DFT results

At the AMSET without the carriers' screening of phonons (r2SCAN's bands fitted to HSE06's, with spin-orbit coupling) level, Na2ZnPbSn4 [P1] (temperature: 600, bands: hse06, carriers: holes, doping: 19) shows a rate at which polar phonons scatter holes in the pure crystal at 600 K of 19.9 per ps and a Seebeck coefficient with 10¹⁹ holes per cm³ at 600 K by AMSET of 354 μV/K.
In experiments on Ga2O3 (C2/m), the density is 5.863 g/cm³ (β) and the cohesive energy is 4.94 eV per atom (heats of formation). At the r2SCAN+rVV10 level, beta-gallia shows a density of 5.98 g/cm³ and a cohesive energy of 5.07 eV/atom.
According to r2SCAN+rVV10, MoTeSe [Pm] has a shear modulus of 27 GPa and a Young's modulus of 66 GPa.
At the Boltzmann equation in PET-MAD, on a structure that the potential relaxed and DFT didn't level, LuBO3 [R-3c] (temperature: 300) shows a share of the lattice thermal conductivity that is tunnelling between modes at 300 K by the Boltzmann equation in a learned potential of 4.04 %, a share of the heat-carrying phonons' scattering that is by four-phonon collisions at 300 K by the Boltzmann equation in a learned potential of 6.7 %, a free path beyond which half of the heat is carried at 300 K by the Boltzmann equation in a learned potential of 28.7 nm, a lattice thermal conductivity along a at 300 K by the Boltzmann equation in a learned potential of 6.75 W/(m K), a lattice thermal conductivity along b at 300 K by the Boltzmann equation in a learned potential of 6.75 W/(m K) and a lattice thermal conductivity along c at 300 K by the Boltzmann equation in a learned potential of 7.88 W/(m K).
At the hybrid DFT (HSE06) level, Ba2HfNbO5N [P4mm] shows a calculated least direct gap of 2.94 eV, a density of 7.41 g/cm³ and an energy above competing phases of 13 meV/atom.
At the DFT (r2SCAN) level, the Ga2Pt2Lu (11-20) surface [P-3m1] shows a surface energy of 1.2 J/m².
According to DFT (r2SCAN), Sr2EuMgSi2O8 [P21/c] (temperature: 300) (remark: without scattering by spins) has a lattice thermal conductivity in its best direction at 300 K by the Boltzmann equation in r2SCAN of 1.55 W/(m K), a mean lattice thermal conductivity with one isotope of each element at 300 K by the Boltzmann equation in r2SCAN of 1.48 W/(m K), a lattice thermal conductivity along a at 300 K by the Boltzmann equation in r2SCAN of 1.51 W/(m K), a lattice thermal conductivity along b at 300 K by the Boltzmann equation in r2SCAN of 1.48 W/(m K) and a lattice thermal conductivity along c at 300 K by the Boltzmann equation in r2SCAN of 1.44 W/(m K).
At the DFT (r2SCAN) level, Cs2NdReN4 [Pmn21] (remark: 4f levels left out) shows a calculated band gap of 2.4 eV.